Q: What does TASK give for CaSiCl₆ [Fm3̄m] (remark: doubtful)?
A: The mean electron effective mass is 0.61 m_e.

Q: What does PBEsol+D3(BJ) give for ordered Hg₀.₇₅Zn₀.₂₅Te [Amm2] (remark: doubtful: it includes the strain energy of another functional's geometry)?
A: The energy relative to the I-42m order is 8.614 meV/atom.

Task: estimate the HSE06 result for KNi₂IO₆ [R3] (remark: not the ground state).
Answer: volume 12.1 Å³/atom

Q: What does SevenNet-l3i5 (machine-learned potential) give for Mo₂Ga₂C [P6₃/mmc] (uniaxial ε_[0001] = +1.6%, ε_⊥ = 0)?
A: The energy relative to the unstrained cell is 2.648 meV/atom and the uniaxial stress, positive in tension is 3.427 GPa.

Q: What does HSE06 give for CrZn3 [I4/mmm] (spins alternating (001) planes)?
A: The density of states within about 0.4 eV of the Fermi level is 0.351 states/eV per atom and the largest spin moment on one atom is 3.742 μB.

Q: What does HSE06+D3 give for InGa7Te2Se6 [P3m1] (+2.4% biaxial strain in the (0001) plane, other dimensions held)?
A: The calculated smallest direct gap is 0.826 eV, the energy relative to the unstrained cell is 9.458 meV/atom and the mean in-plane stress, positive in tension is 2.346 GPa.

Q: What does LDA give for SnAsSe [Pnna] (remark: doubtful)?
A: The mean electron effective mass is 0.35 m_e.

Q: What does MACE-MPA-0 (machine-learned potential) give for PtCoAl [Pnma]?
A: The formation energy is -0.56 eV/atom.